First-principles data

compound	symmetry	functional	result
double perovskite CaFeTi₂O₆	-	r2SCAN+U	elastic constant (C11) 383 GPa; elastic constant (C12) 124 GPa; elastic constant (C13) 126 GPa; elastic constant (C33) 355 GPa; elastic constant (C44) 106 GPa; elastic constant (C66) 111 GPa
Ga2(SO4)(TeO3)(OH)2	P21/m	r2SCAN+rVV10	elastic constant (C11) 135 GPa; elastic constant (C12) 46.2 GPa; elastic constant (C13) 45.7 GPa; elastic constant (C22) 155 GPa; elastic constant (C23) 30.5 GPa; elastic constant (C33) 80.1 GPa
Fe₂Bi₃	R-3c, no. 167	r2SCAN meta-GGA	elastic constant (C11) 85.9 GPa; elastic constant (C12) 34.2 GPa; elastic constant (C13) 43.9 GPa; elastic constant (C33) 95.5 GPa; elastic constant (C44) 43.6 GPa; elastic constant (C14) -0.4 GPa
Sr₂CuAu₄Al₃	P-4m2, no. 115	r2SCAN meta-GGA	elastic constant (C11) 115 GPa; elastic constant (C12) 51.3 GPa; elastic constant (C13) 76.8 GPa; elastic constant (C33) 98.7 GPa; elastic constant (C44) 23.8 GPa; elastic constant (C66) 14.7 GPa
Sc₆Ge₂BiSe₃	C2/m, no. 12	r2SCAN meta-GGA	elastic constant (C44) 65.4 GPa; elastic constant (C55) 43.7 GPa; elastic constant (C66) 42.7 GPa; elastic constant (C15) 8.4 GPa; elastic constant (C25) -4.5 GPa; elastic constant (C35) -5.2 GPa
Sr₂Zn₃Ga₂	C2/m, no. 12	r2SCAN meta-GGA	elastic constant (C11) 74.5 GPa; elastic constant (C12) 24.5 GPa; elastic constant (C13) 23.1 GPa; elastic constant (C22) 100 GPa; elastic constant (C23) 20.4 GPa; elastic constant (C33) 88.3 GPa
La₄AsTe₂S	P2/m, no. 10	r2SCAN+rVV10	elastic constant (C44) 55.9 GPa; elastic constant (C55) 55.7 GPa; elastic constant (C66) 39.5 GPa; elastic constant (C15) -24.7 GPa; elastic constant (C25) 24.6 GPa; elastic constant (C35) -0.1 GPa
Ca₆MgAg₅	P2/m, no. 10	r2SCAN meta-GGA	elastic constant (C46) -0.4 GPa
MgMn5O9F	P1	r2SCAN+U	elastic constant (C44) 34.0 GPa; elastic constant (C55) 89.5 GPa; elastic constant (C66) 34.7 GPa; elastic constant (C14) 12.8 GPa; elastic constant (C15) 7.3 GPa; elastic constant (C16) 0.1 GPa
Pt₄Cu₅Ge	P-1, no. 2	r2SCAN meta-GGA	elastic constant (C45) 2.4 GPa; elastic constant (C46) 13.4 GPa; elastic constant (C56) 10.9 GPa
Sc6IrP2	P-62m	r2SCAN meta-GGA	elastic constant (C11) 149 GPa; elastic constant (C12) 80.7 GPa; elastic constant (C13) 70.1 GPa; elastic constant (C33) 138 GPa; elastic constant (C44) 65.7 GPa
NbFe₂	Fd-3m, no. 227	r2SCAN meta-GGA	elastic constant (C11) 281 GPa; elastic constant (C12) 127 GPa; elastic constant (C44) 100 GPa
MgW₄O₁₂	P1, no. 1	r2SCAN+U	elastic constant (C45) 3.4 GPa; elastic constant (C46) 6.2 GPa; elastic constant (C56) -11.1 GPa
Zn₂CrF₆	P2₁/c, no. 14	r2SCAN+U	elastic constant (C11) 128 GPa; elastic constant (C12) 39.8 GPa; elastic constant (C13) 57.3 GPa; elastic constant (C22) 57.6 GPa; elastic constant (C23) 53.2 GPa; elastic constant (C33) 109 GPa
Nb2Co3B2	C2/m	r2SCAN meta-GGA	elastic constant (C11) 468 GPa; elastic constant (C12) 199 GPa; elastic constant (C13) 93.0 GPa; elastic constant (C22) 377 GPa; elastic constant (C23) 175 GPa; elastic constant (C33) 445 GPa
C₆H₇K₂NO₉S	P-1, no. 2	r2SCAN+rVV10	elastic constant (C45) -1.7 GPa; elastic constant (C46) -2.3 GPa; elastic constant (C56) 0.1 GPa